Simulation summary

r2SCAN run on CuVS3 (Pmn21), (021) surface (remark: may be polar) finished: surface formation energy = 0.1 J m-2
HSE06 run on CsRb3Cd4Cl12 (Pm, monoclinic) finished: theoretical bandgap = 5.2 eV